Simulation summary

The reaction Pt(MeCp)Me3 → Pt(MeCp)Me2* + Me* (dissociative adsorption) on Al(111) clean surface (lateral cell area of 1.10 nm²) was studied in r2SCAN+rVV10 (remark: not checked against measurements; other bonds change too), where its energy of the product relative to the separated reactants equals -2.81 eV.
Within r2SCAN-D4/SMD//B3LYP-D4, Si nitride Si-N bond cleavage by HF2⁻ (Si(OH)3-NH2 cluster, aqueous phase) (+1 explicit H2O, [etchant] = 1 M, associative route) (remark: this method missed its lab check; with so few waters the barrier may be far off; ωB97M-V's Si-N barriers are far below those from measured etch rates) is found to have a Gibbs free energy of activation ΔG‡ at 25 °C for the greatest climb from the reactants or any previously reached minimum of 44.5 kJ/mol and a common logarithm of the transition-state theory (TST) rate per bond per second in 1 molar etchant at 25 °C of 5.0.
Within rev-vdW-DF2, SiI2CH3* → CH3* + SiI2* on HfSi(210) (Si-term., b < c < a) (remark: not checked against measurements) is found to have a ΔE_rxn (species adsorbed separately) of 0.67 eV.
a slab model of the orthorhombic Pca21 ZrO2 (010) surface (free-standing, 6 cation layers) (2 Y_Zr (top cation layer) + 1 V_O per 2×1 cell, cell area 54 Å², clean slab, polar axis ∥ [001]) was studied in r2SCAN+rVV10 (remark: not checked against measurements), where its energy of solution of cubic bixbyite Y2O3 with formation of monoclinic ZrO2 equals -0.073 eV per Y and its change in vacuum-level offset upon doping (face nearer the dopants minus far face) equals -1.52 eV.
The reaction W-O + HBr → W-Br + H-O of one molecule with one W-O bond in WO3 in the amorphous state (at one typical 1.91 Å bond of the attacked WO5 unit, leaving O shared by 2 W with a bond angle of 108°, product-state values) was studied in r2SCAN+rVV10 (remark: a learned potential made the glass; its cells are open ones, with large voids; the attacked bond doesn't fully break), where its Bader charge on the attacked W atom equals 2.92 e, its Bader charge of the leaving oxygen equals -1.20 e, its net Bader charge on the reacting molecule's Br equals -0.53 e and its Bader effective charge of the H atom that undergoes transfer equals 0.64 e.
Within r2SCAN, an O atom (bonded to 1 In, 1 Ga and 1 Zn; 3.02 Å from the defect) at interstitial H (charge +1; as a hydroxyl; nearest metals Zn at 2.4 Å, In at 2.5 Å, Zn at 2.7 Å, In at 2.7 Å and Ga at 3.0 Å) in amorphous mixed oxide of indium, gallium and zinc in the atomic proportions 2:1:3 (remark: not checked against measurements; a learned potential made the glass; includes a lasting rearrangement of the glass; without the cell's charged background, about 0.2 eV higher per unit of positive charge; with the core hole its sign may differ) is found to have an initial-state O 1s binding energy relative to the average for oxygen in the defect-free film of 0.29 eV and an initial-state oxygen 1s core-electron binding energy minus that of the same atom without the defect of 0.06 eV.
Within PW6B95-D3(BJ)//ωB97X-D3(BJ), the gas-phase protolysis Pt(CH3)2(CO)2 + N2H4 → Pt(NH2NH)(CH3)(CO)2 + CH4 (remark: the same calculation in ωB97M-V missed its lab check on transition metals' reaction enthalpies) is found to have a ΔH_rxn at 298 K of -26.5 kJ/mol.
single Cs atom on freestanding 1T-PtSe2 monolayer with two Se vacancies at nearest sites on opposite faces was studied in HSE06+rVV10 on r2SCAN+rVV10 geometries (remark: not checked against measurements), where its cross-layer diffusion barrier starting at the landing site equals 3.37 eV.
Within r2SCAN-D4/SMD//B3LYP-D4, the aqueous cleavage of the Si-O bond of SiF3-OSi(OH)3 (a cluster model of SiO2) by H2O2 (keeping its O-O bond) (3 further explicit waters, etchant at 1 mol/L, associative path) (remark: this method missed its lab check) is found to have a Gibbs free energy of activation ΔG‡ at 25 °C for the greatest climb from the reactants or any previously reached minimum of 44.9 kJ/mol and a common logarithm of the transition-state theory (TST) rate per bond per second in 1 molar etchant at 25 °C of 4.9.
The etch step (*Ge)(*GeH)2GeCl + Cl2(g) → (*GeH)2GeCl2 + *GeCl (Cl2 breaking the Ge-Ge back bond) on Ge(110), with one H on each top Ge atom (1.36 nm² cell) was studied in r2SCAN+rVV10, where its length of the new Ge-Cl bond in the product (shorter of two) equals 2.20 Å and its length of the new Ge-Cl bond in the product (longer of two) equals 2.21 Å.
Within r2SCAN+rVV10, the ligand transfer O* + POCl3 → O-POCl2* + Cl*, which hands Cl to a top Mo atom (originally bonded to 6 O) on bare α-MoO3(010) (1.29 nm² cell) (remark: not checked against measurements; the slab may be too thin) is found to have a binding energy of the reactant on the surface before reaction (negative if bound) of -0.52 eV and an E(product) − E(separated reactants) of 0.18 eV.
the reaction Ru(hfac)2(CO)2* → Ru(hfac)2(CO)* + CO* on Ru(0001) precovered with 0.6 hfac per nm² (1.59 nm² cell, hfac: hexafluoroacetylacetonate) was studied in harmonic transition-state theory on rev-vdW-DF2 (remark: this method missed its lab check on clean surfaces' barriers; any barrier to entering the layer is left out; may be too fast, as any rise to the separated fragments isn't counted), where its decadic logarithm of the reactive sticking coefficient at 300 °C in the absence of blocking by the layer equals 0.0.